Simulation summary

r²SCAN gives Fe at the Σ9 symmetric tilt boundary with GB plane (114) and tilt axis [1-10] in bcc Mo (replacing the most tightly squeezed molybdenum atom, one solute atom for every 0.84 nm²) (remark: this method missed its lab check) an impurity segregation energy with respect to the substitutional position in bulk Mo (negative = attractive) of -0.80 eV.